Calculated properties

Calculations on an O atom (bonded to 2 In and 2 Zn; 3.26 Å from the defect) at interstitial H (charge -1; as a hydroxyl; nearest metals Zn at 2.7 Å, In at 2.8 Å, Ga at 2.8 Å, In at 3.0 Å and Zn at 3.1 Å) in low-density a-InGaZnO4 (ρ = 5.24 g/cm³) with LAK on r2SCAN geometries (remark: such values missed their lab check; a learned potential made the glass; metals trap two of the electrons, and in HSE06 such forms are almost never as stable as charge +1; includes a lasting rearrangement of the glass) yield an electric quadrupole coupling constant C_Q of the O-17 nucleus of 1.28 MHz.